Calculated properties

We ran PBE on K<sub>4</sub>NaCl<sub>5</sub> (I4/mmm) (under 4 GPa pressure) and found that its H − H(I4/m) is 7.890 meV atom⁻¹.